Within harmonic transition-state theory on rev-vdW-DF2, formation of cyclo[C(CH2CH3)(O)CHCCHCH]* and H* from cyclo[C(CH2CH3)(O)CHCHCHCH]* on the Ir(100) facet (remark: this method missed its lab check on barriers) is found to have a log₁₀ of the forward rate constant k_f (s⁻¹) at 200 °C of 5.6, a log₁₀ of the forward rate constant k_f (s⁻¹) at 300 °C of 6.9, a log₁₀ of the forward rate constant k_f (s⁻¹) at 400 °C of 7.9 and a common logarithm of the rate constant of the back reaction in s⁻¹ per site, at 300 °C and unit coverages of 8.1.
the reaction SiH3Cl* → SiH2Cl* + H* on Si-terminated C54-TiSi2(111) precovered with 3.9 (Cp) per nm² (lateral cell area: 1.82 nm²) was studied in harmonic transition-state theory on RPBE//rev-vdW-DF2 (remark: the layer has a lower arrangement that the search missed; the barrier may be too high, as the path starts above the reactants' lowest state; the path may rise further; only an estimate, as no saddle converged; the reactant is unbound in this method, so this means little), where its log₁₀ of the forward rate constant k_f (s⁻¹) at 200 °C equals -0.3, its log₁₀ of the forward rate constant k_f (s⁻¹) at 300 °C equals 1.7 and its log₁₀ of the forward rate constant k_f (s⁻¹) at 400 °C equals 3.0.
CH3CH2I* decomposition to CH3CHI* and H* on the (0001) face of ruthenium carrying 2.5 acetylacetonate groups per square nanometer (1.59 nm² cell, acac: acetylacetonate) was studied in harmonic transition-state theory on optB88-vdW//rev-vdW-DF2 (remark: the same calculation in rev-vdW-DF2 missed its lab check on clean surfaces' barriers; the barrier may be too high, as the path starts above the reactants' lowest state), where its log₁₀ of the forward rate constant k_f (s⁻¹) at 200 °C equals -4.5, its log₁₀ of the forward rate constant k_f (s⁻¹) at 300 °C equals -1.6, its log₁₀ of the forward rate constant k_f (s⁻¹) at 400 °C equals 0.5, its common logarithm of the rate constant of the back reaction in s⁻¹ per site, at 300 °C and unit coverages equals 5.7 and its log10(reaction probability per collision from the gas) at 300 °C, site blocking by the layer ignored equals -5.1.
Rh(CH2CHCH2)3* → Rh(CH2CHCH2)2(CH2CHCH)* + H* on Rh(111) was studied in harmonic transition-state theory on rev-vdW-DF2 (remark: this method missed its lab check on barriers; the barrier may be far too high, as the path may not begin at the reactant's lowest pose; it probably has a faster way to split), where its log₁₀ of the forward rate constant k_f (s⁻¹) at 200 °C equals 2.1, its log₁₀ of the forward rate constant k_f (s⁻¹) at 300 °C equals 4.1 and its log₁₀ of the forward rate constant k_f (s⁻¹) at 400 °C equals 5.5.